DFT results

* reaction Al(C2H5)3* → Al(C2H5)2* + C2H5* on Al-terminated RuAl(100) precovered with 4.7 C2H5 per nm², 1.07 nm² surface supercell: optB88-vdW//rev-vdW-DF2 (remark: the same calculation in rev-vdW-DF2 missed its lab check on clean surfaces' barriers; the barrier may be too high, as the path starts above the reactants' lowest state; the layer rearranges into a higher form than its reference, and a lower one may exist) transition-state energy relative to the adsorbed reactant 1.68 eV, E_a,app (from the gas-phase reactant) 0.75 eV
* Mo(PF2)2(PF3)2* dissociation into Mo(PF2)2(PF3)* and PF3* on Mo(110): optB88-vdW//rev-vdW-DF2 (remark: the same calculation in rev-vdW-DF2 missed its lab check; only an estimate, as no saddle converged) transition-state energy relative to the adsorbed reactant 0.68 eV
* N2H4* → NH2NH* + H* on Ir(111) precovered with 7.8 F/nm², 1.03 nm² surface supercell: r2SCAN+rVV10//rev-vdW-DF2 (remark: the same calculation in rev-vdW-DF2 missed its lab check on clean surfaces' barriers; the barrier may be too high, as the path starts above the reactants' lowest state) transition-state energy relative to the adsorbed reactant 1.83 eV, reverse barrier height, E_b,rev, from products at infinite separation on the surface 1.21 eV, change in transition-state energy from the clean surface, with both energies relative to the gas -1.12 eV
* CH2C(CH2)NH(ads) → CH2C(CH2)N(ads) + H(ads) on Si-terminated NiSi2(111): RPBE//rev-vdW-DF2 transition-state energy relative to the adsorbed reactant 1.45 eV